{"formula": "RbCuCl3", "sg": "No. 140", "xc": "r2SCAN+rVV10", "magnetization M [μ_B/atom]": 0.00}
{"formula": "CaTa2O6", "sg": "No. 41", "xc": "r2SCAN", "magnetization M [μ_B/atom]": 0.00}
{"formula": "Rb2NiPdCl6", "sg": "No. 225", "xc": "r2SCAN+rVV10", "volume [A^3/atom]": 23.2}
{"formula": "CaNiN", "sg": "No. 131", "xc": "PBEsol", "heat of formation [eV atom⁻¹]": -0.75}
{"formula": "Na5Fe2Cr3S10", "sg": "No. 12", "xc": "r2SCAN", "ρ [g/cm3]": 3.24, "energy above the lowest-energy combination of other phases [meV/atom]": 32, "atomisation energy per atom [eV atom⁻¹]": 3.83}
{"formula": "KAlICl3", "sg": "No. 14", "xc": "r2SCAN", "heat of formation [eV atom⁻¹]": -1.80}
{"formula": "BiBr", "sg": "No. 12", "xc": "r2SCAN+D4", "heat of formation [eV atom⁻¹]": -0.53}
{"formula": "SrHgBi", "sg": "No. 187", "xc": "r2SCAN", "volume [A^3/atom]": 33.6}